Simulation summary

According to PBEsol on HSE06 geometries, the (N(O) + Na(Mg)) complex in magnesium monoxide (space group No. 225) (charge +3, spin 1/2, about C1 symmetry, nucleus: N with 2 O at 1.36 to 1.37 Å, 3 Mg at 1.96 to 2.35 Å and 1 Na at 2.31 Å, part of the defect and with the most spin) has an a_iso(¹⁴N) of 22.4 MHz, a nitrogen-14 anisotropic hyperfine parameter (A∥ − a)/2 of 31.0 MHz, a ¹⁴N nuclear quadrupole coupling constant of 5.08 MHz and a ∫(ρ↑ − ρ↓) dV over the atom's Voronoi cell of 0.484 electrons.
At the r2SCAN on HSE06 geometries level, a vanadium-for-Si substitution in disilicon dinitride oxide (space group No. 36) (charge 0, spin 1/2, about C1 symmetry, nucleus: N with 2 Si at 1.71 to 1.72 Å and 1 V at 1.84 Å, 1.84 Å from the atom with the most spin) (remark: in a test radical the isotropic part was over 25% off the all-electron value) shows an a_iso(¹⁴N) of -5.53 MHz and a nitrogen-14 anisotropic hyperfine parameter (A∥ − a)/2 of -1.87 MHz.
According to DD-PBE0 on HSE06 geometries, the (Hf(Al) + Mg(Al)) complex in wurtzite aluminium nitride (charge +1, spin 1/2, about Cs symmetry, nucleus: N with 4 Al at 1.89 to 1.90 Å, 2.89 Å from the atom with the most spin) has an a_iso(¹⁴N) of 2.52 MHz, a nitrogen-14 anisotropic hyperfine parameter (A∥ − a)/2 of 3.50 MHz, a ¹⁴N nuclear quadrupole coupling constant of 0.43 MHz and a ∫(ρ↑ − ρ↓) dV over the atom's Voronoi cell of 0.062 electrons.
According to DD-PBE0 on HSE06 geometries, the (Sc(Ga) + V(N)) complex in hexagonal gallium mononitride (charge -1, spin 1, about Cs symmetry, nucleus: N with 4 Ga at 1.94 to 1.99 Å, 4.33 Å from the atom with the most spin, mean of 2 alike) (remark: the ground state is unsure) has an a_iso(¹⁴N) of 7.70 MHz, a nitrogen-14 anisotropic hyperfine parameter (A∥ − a)/2 of 0.88 MHz, a ¹⁴N nuclear quadrupole coupling constant of 0.18 MHz and a ∫(ρ↑ − ρ↓) dV over the atom's Voronoi cell of 0.036 electrons.
At the r2SCAN on HSE06 geometries level, the (N(O) + Ti(Hf)) complex in monoclinic hafnium(IV) oxide (space group No. 14) (charge 0, spin 1/2, on the O site with 3 Hf at a mean 2.08 Å, about C1 symmetry, nucleus: N with 1 Ti at 1.95 Å and 2 Hf at 2.16 to 2.22 Å, part of the defect and with the most spin) (remark: this charge is never the stable one; in a test radical the isotropic part was over 25% off the all-electron value) shows an a_iso(¹⁴N) of 42.7 MHz and a nitrogen-14 anisotropic hyperfine parameter (A∥ − a)/2 of 36.0 MHz.
At the r2SCAN on HSE06 geometries level, B on N's site in BN (space group F-43m) (charge +3, spin 1/2, about C1 symmetry, nucleus: N with 5 B at 1.58 to 1.71 Å, 1.7 Å from the atom with the most spin) (remark: this charge is never the stable one; in a test radical the isotropic part was over 25% off the all-electron value) shows an a_iso(¹⁴N) of 9.19 MHz and a nitrogen-14 anisotropic hyperfine parameter (A∥ − a)/2 of 2.46 MHz.
At the PBEsol on HSE06 geometries level, Hg on Si's site in beta-Si3N4 (space group P63/m) (charge 0, spin 1, about Cs symmetry, nucleus: N with 2 Si at 1.73 Å and 1 Hg at 2.16 Å, with the most spin) shows an a_iso(¹⁴N) of 8.84 MHz, a nitrogen-14 anisotropic hyperfine parameter (A∥ − a)/2 of 12.8 MHz, a ¹⁴N nuclear quadrupole coupling constant of 2.60 MHz and a ∫(ρ↑ − ρ↓) dV over the atom's Voronoi cell of 0.572 electrons.
At the PBEsol on HSE06 geometries level, N on O's site next to Nb on Zr's site in monoclinic ZrO2 (space group P21/c) (charge -1, spin 1/2, on the O site with 4 Zr at a mean 2.21 Å, about C1 symmetry, nucleus: N with 1 Nb at 2.04 Å and 3 Zr at 2.14 to 2.21 Å, part of the defect, 2.04 Å from the atom with the most spin) shows an a_iso(¹⁴N) of -2.25 MHz, a nitrogen-14 anisotropic hyperfine parameter (A∥ − a)/2 of 0.50 MHz, a ¹⁴N nuclear quadrupole coupling constant of -0.75 MHz and a ∫(ρ↑ − ρ↓) dV over the atom's Voronoi cell of 0.010 electrons.
At the HSE06 level, the (B(C) + N(C)) complex in diamond (carbon) (charge -1, spin 1/2, about Cs symmetry, nucleus: N with 2 C at 1.45 Å and 1 B at 1.52 Å, part of the defect, 2.0 Å from the atom with the most spin) shows an a_iso(¹⁴N) of 95.6 MHz, a nitrogen-14 anisotropic hyperfine parameter (A∥ − a)/2 of 12.2 MHz, a ¹⁴N nuclear quadrupole coupling constant of -4.17 MHz, a η_EFG of 0.79, a ∫(ρ↑ − ρ↓) dV over the atom's Voronoi cell of 0.213 electrons and a s-projected spin magnetization within the atom's PAW sphere of 0.031 electrons.